DFT results

r2SCAN gives Ti solute in NbN (niobium(III) nitride) (space group P$\bar{6}$m2, No. 187) (element-rich limits at μ$_i$ = μ$_i$(pure element) or where a vacancy formation energy reaches zero, other compounds neglected) (remark: this method missed its lab check) an activation energy for Nb-vacancy-mediated diffusion at equilibrium under Nb-rich conditions, referenced to the most stable site of 6.44 eV and a N-rich equilibrium activation enthalpy of diffusion via V_Nb, with its most stable site as the zero of energy of 3.78 eV.